one monolayer of SiGeS2 in the SnS structure type, oriented with Si,S above and Ge,S below (uniform polarization reversal at fixed lattice) was studied in GGA-PBEsol (remark: not checked against measurements; the gap closes away from the polar form, so it's sensitive to the k-mesh), where its activation barrier for polarization switching equals 547.35 meV per 4-atom cell.